First-principles data

| Formula | System | Theory | Remark | Result |
|---|---|---|---|---|
| bare Si(001)-2×1 | band of the Si-H stretch of SiH bonded to C and two Si (one mode per cell) at the reacting site after the step SiH2Cl2(g) → SiHCl2* + H* (at the two atoms of one dimer (bare Si and bare C)), A_cell = 2.4 nm² | DFT (PBEsol) | not checked against measurements; the product may have lower forms; rough, from few k-points | total in-plane IR intensity per cell (both components added) 0.0 km/mol |
| (101) surface of α-cristobalite SiO2 with 4.9 Q³ silanols/nm² | band of the antisymmetric Si-H stretch of SiH3 bonded to O (one mode per cell) at the reacting site after the step Hf-O-H* + SiH3(NiPr2) → Hf-O-SiH3* + HNiPr2 (earlier: HfCl4 binds at O-H and loses Cl as HCl, then H2O replaces the grafted group's Cl with OH, releasing HCl (three times)), A_cell = 1.6 nm² | DFT (PBEsol) | not checked against measurements; the product may have lower forms; rough, from few k-points | total in-plane IR intensity per cell (both components added) 55 km/mol |
| NH2/NH-terminated β-Si3N4(0001) (6.0 NH2 nm⁻², 6.0 NH nm⁻²) | band of the antisymmetric N-H stretch of weakly hydrogen-bonded NH2 bonded to Si (4 modes per cell) at the reacting site before the step N-H* + Hf(MeCp)2Me(OMe) → N-Hf(MeCp)2(OMe)* + CH4, A_cell = 1.5 nm² | rev-vdW-DF2 | not checked against measurements | absolute IR intensity A per cell (E-field perpendicular to the surface) 15 km/mol |